Calculated properties

With LDA, we obtain for HfTaC2 in P4/mmm, No. 123 (remark: without LO-TO splitting) a highest-frequency Γ mode without LO–TO splitting of 657 cm-1.